{"compound": "Gd4 Lu3 O12 Sc1", "space_group": "P-1", "method": "SevenNet-l3i5 (machine-learned potential)", "enthalpy of formation [eV per atom]": -3.53}
{"compound": "ordered In0.5Al0.5Sb0.25As0.75", "space_group": "R3m", "system": "substitutional mercury impurity at the aluminum site (Hg(Al)) (next to 1 As and 3 Sb), 1 in 8", "method": "DFT (PBEsol)", "remark": "doubtful: the moment doesn't fit the electron count, so bands are partly filled on this k-mesh", "total spin moment per cell [μ_B]": 0.632, "maximum spin magnetic moment on a single atom [μ_B]": 0.069}
{"compound": "Mg1 Nb1 O6 Ta1(100) surface", "space_group": "P-421m", "system": "9.5 Å film", "method": "DFT (r2SCAN)", "surface energy [J/m²]": 1.15}
{"compound": "Cl6 K1 Rb1 Ti1", "space_group": "F-43m", "method": "PET-MAD-S 1.6 (machine-learned potential)", "Voigt–Reuss–Hill shear modulus [GPa]": 7.71, "VRH Young's modulus [GPa]": 19.74, "highest Γ-point phonon frequency of the simulation cell [cm⁻¹]": 327.0, "Poisson's ratio (Voigt–Reuss–Hill average)": 0.280, "aggregate compressional wave velocity V_P [km/s]": 3.103, "transverse elastic wave velocity in the polycrystal [km/s]": 1.715}